Calculated properties

the sublimation 1/2 Zr2(NMe2)8(s) → ZrC8H24N4(g), molecular crystal, space group C2/c, 2 formula units per primitive cell, hypothetical packing copied from the Hf analogue by rev-vdW-DF2 (remark: this method missed its lab check on differences between like compounds; probably too high, as the crystal has no thermal expansion or disorder; a very soft mode may overstate the entropy and pressure) → entropy change on sublimation at 298 K and 1 bar 292 J/(mol K)
NH-functionalized TiN(111) with all sites of the next N plane taken by NH, MoO2Cl2 adsorbed, cell footprint 0.93 nm², gas pressure set to 10 Pa by transition-state theory on r2SCAN+rVV10 (remark: not checked against measurements; crowded by its periodic images; the adsorbed molecule is an ion) → base-10 logarithm of the equilibrium fractional coverage of the intact adsorbate at 250 °C, without reactions -1.8
monoclinic HfO2(010) between Pt(111) electrodes, Pt atom (bonded to 9 Pt at 2.66 to 2.87 Å; in the electrode's outer plane) in a stack by r2SCAN ΔSCF (remark: atoms' shifts narrowly missed their lab check; one small model of the interface) → Pt 4f core-level shift relative to the mean binding energy inside the electrode -0.13 eV
the reaction CH3NH* → CH3N* + H* on Mo(111) by rev-vdW-DF2 (remark: this method missed its lab check) → activation barrier relative to the adsorbed reactant 0.96 eV
tetragonal (P42/nmc) HfO2 with Al on 6.25% of the cation sites, compensating vacancies on 1.56% of the O sites and uncompensated vacancies on 3.12% of the O sites, stress-free, one quasi-random Hf30Al2O61 cell by r2SCAN+rVV10 (remark: not checked against measurements; the tetragonal cell is distorted, and is tetragonal only on average) → tr(ε∞)/3 4.93
Al-doped polar orthorhombic Hf₀.₅Zr₀.₅O₂ (Pca2₁) with Al on 12.5% of cation sites and charge-compensating vacancies on 3.12% of O sites, cell and ions relaxed to zero stress, single Hf₁₄Zr₁₄Al₄O₆₂ SQS cell by PBEsol (remark: not checked against measurements; a more distorted form of the stress-free polar phase is lower) → tr(ε∞)/3 5.09
wurtzite AlN in P63mc, O on N's site next to a vacancy of Al, charge 0, spin 1, about Cs symmetry, nucleus: N with 3 Al at 1.87 to 1.88 Å, with the most spin, mean of 2 alike by HSE06 → isotropic ¹⁴N hfcc 14.8 MHz, nitrogen-14 anisotropic hyperfine parameter (A∥ − a)/2 17.4 MHz, ¹⁴N nuclear quadrupole coupling constant 5.12 MHz, quadrupole asymmetry parameter 0.03, atomic spin population (Voronoi partitioning) 0.767 electrons, spin-up minus spin-down s occupation in the atom's PAW sphere 0.020 electrons
a-Si₃N₄ surface bearing 4.3 NH₂ groups and 4.3 NH groups per nm², reaction Hhfac → C5HO2F6* + H* (Hhfac = hexafluoroacetylacetone (enol)), cell footprint 1.16 nm², gas pressure set to 10 Pa by transition-state theory on rev-vdW-DF2//r2SCAN+rVV10 (remark: this method missed its lab check on sticking probabilities; its edge-sharing tetrahedra may be unusually reactive; no saddle was found; one patch of a glass that a learned potential made; the slab has a lower form) → log10 of forward reaction events per site per second at 250 °C, disregarding the reverse reaction 4.2
gas-phase dissociative electron attachment e⁻ + ZnEt2(AsH3) → ZnEt(AsH3) + C2H5⁻ by ωB97M-V//ωB97X-D3(BJ) (remark: not checked against measurements) → thermochemical onset at 0 K 3.11 eV
the aqueous conversion of [La(HO2)(H2O)7]²⁺ (distorted capped square antiprismatic, singlet, ligand bound by 1 O and 1 OH, protonated at coordinated O) to [La(HO2)(H2O)5]²⁺ (capped trigonal prismatic, singlet, ligand bound by 1 O and 1 OH, protonated at coordinated O), balanced by liquid water; ligand, in any protonation state: peroxide by PBE0-D3(BJ)/SMD//B3LYP-D4 with no outer waters (remark: not checked against measurements) → standard Gibbs energy change (ΔG°, 25 °C) 0.3 kJ mol⁻¹
the aqueous equilibrium [ZrF3(H2O)5]⁺ + F⁻ ⇌ [ZrF4(H2O)4] + H2O by ωB97M-V/SMD//B3LYP-D4 with 12 explicit outer waters plus a DLPNO-CCSD(T) correction found without them (remark: the same calculation in ωB97M-V/SMD missed its lab check; the method's mean absolute error on like measurements is 2.3 log units) → binding constant expressed as log10 K at 25 °C 8.6
gas-phase silylation NiCp2 + SiH4 → Ni(SiH3)Cp + CpH by r2SCAN-D4//ωB97X-D3(BJ) (remark: not checked against measurements) → heat of reaction ΔH at 298 K 149.4 kJ mol⁻¹
fcc Ir in Fm-3m, interstitial N, in the lowest form on its migration path by PBEsol (remark: this method missed its lab check) → elastic dipole P, with Pij = P δij (positive for expansion of the host) 24.7 eV
the reaction TiCpCl3* → TiCl3* + (Cp)* on Si-terminated C54-TiSi2(111) by RPBE//rev-vdW-DF2 (remark: this method puts whole depositions too far uphill; the surface itself rearranges) → ΔEr (each adsorbed species calculated separately) 0.45 eV
a-TiO₂ slab with 4.1 surface OH per nm², MoO2Cl2 adsorbed on a full inhibitor layer of ethanol (bound by EtOH + OH* → C2H5O* + H2O; 4.1 per nm²), A = 1.46 nm² per cell by optB88-vdW//r2SCAN+rVV10 (remark: not checked against measurements; one patch of a glass that a learned potential made) → adsorption energy for molecular (undissociated) adsorption, negative if favorable -1.08 eV
bare (111) face of copper, reaction MoCl5 → MoCl5* (between the inhibitors) at a full inhibitor layer of acetic acid (bound by AcOH → C2H3O2* + ½ H2; 6.7 per nm²), less one molecule per cell,, cell footprint 1.48 nm², gas pressure set to 10 Pa by transition-state theory on optB88-vdW//r2SCAN+rVV10 (remark: not checked against measurements; from a constrained structure, not a true saddle; the adsorbed precursor is ionized, so this holds only at about one per cell; the inhibitors move aside, over an unknown barrier; the top may be a constrained point on the way into the layer; with estimated vibrations) → base-10 logarithm of the unimolecular rate constant from the adsorbed state in s⁻¹ at 400 °C 7.3
amorphous form of Ga₂O₃, Ga atom (bonded to 4 O; 3.71 Å from the defect) at an O vacancy (charge +2; the missing O was bonded to 3 Ga; nearest metals Ga at 2.0 Å, Ga at 2.1 Å, Ga at 2.7 Å, Ga at 3.0 Å and Ga at 3.0 Å) by HSE06 on r2SCAN geometries (remark: such values missed their lab check; a learned potential made the glass) → ⁷¹Ga quadrupole coupling constant (C_Q) 17.3 MHz
a-InZnO (In:Zn = 1:3), Zn atom (bonded to 4 O at 1.91 to 2.03 Å), defect-free, melt-quenched sample 3 by HSE06 on r2SCAN geometries (remark: such values missed their lab check; a learned potential made the glass) → ⁶⁷Zn quadrupolar coupling constant C_Q 15.8 MHz
otherwise clean Si(001)-2×1, with one C atom just under the site, reaction Cl* + H* → HCl(g) (recombinative desorption) at neighbouring atoms of two dimers in one row (Si-Cl and Si-H), 2.36 nm² cell by HSE06-D3(BJ)//r2SCAN+rVV10 (remark: r2SCAN+rVV10 missed its lab check on barriers; a bare dimer is flat rather than buckled in some state; a state with two lone dangling bonds may have a lower, spin-polarized form) → E_act 2.76 eV, max(Ej − Ei) over all states i and later states j of the reaction path, including the desorbed state 3.12 eV
perovskite SrTiO₃ with 5 Ti replaced by Zr in a supercell of 8 formula units, P1, one SQS, σij = 0, pseudocubic frame with a ≤ b ≤ c by LDA (remark: the same calculation in PBEsol on the r2SCAN+rVV10 structure missed its lab check) → high-frequency dielectric constant along a 5.04, optical dielectric constant along the b axis 5.06, ε∞ along c 5.16
amorphous In-Ga-Zn-O (In:Ga:Zn = 3:1:2), O atom (bonded to 1 Ga and 3 Zn; 3.08 Å from the defect) at interstitial H (charge -1; as H on metal; nearest metals Zn at 1.7 Å, Ga at 1.8 Å, In at 2.6 Å, Ga at 3.2 Å and Zn at 3.2 Å) by HSE06 on r2SCAN geometries (remark: such values missed their lab check; a learned potential made the glass; usually not the lowest form at this charge) → nuclear quadrupole coupling constant C_Q of ¹⁷O -2.76 MHz
solid Hf(C8H13O3)2(OiPr)2 (C8H13O3 has SMILES CC([O-])=CC(=O)OC(C)(C)C), molecular crystal, space group C2/c, 2 formula units per primitive cell by rev-vdW-DF2 → average length of the Hf–O bonds 2.079 Å, shortest H···H contact between neighboring molecules 2.19 Å, minimum intermolecular C–H distance 2.78 Å, minimum intermolecular O–H distance 2.64 Å
one As-for-Al substitution 2.8 Å deep in RuAl(100) with Al termination by rev-vdW-DF2 (remark: this method missed its lab check on pure metals) → ΔE for host + AsH₃(g) → host with As in place of one Al + 3/2 H₂(g) + Al(s) 0.09 eV, segregation energy relative to the equivalent site 5.8 Å below the surface (negative if this site is favored) 0.29 eV
amorphous In-Ga-Zn-O (In:Ga:Zn = 3:1:1), O atom (bonded to 1 In and 2 Zn; 3.60 Å from the defect) at interstitial H (charge -1; as a hydroxyl; nearest metals In at 2.7 Å, In at 2.8 Å, In at 2.9 Å, Ga at 2.9 Å and Zn at 3.1 Å) by LAK on r2SCAN geometries (remark: such values missed their lab check; a learned potential made the glass; it may ionize in a larger cell; metals trap two of the electrons, and in HSE06 such forms are almost never as stable as charge +1; includes a lasting rearrangement of the glass) → nuclear quadrupole coupling constant C_Q of ¹⁷O 4.65 MHz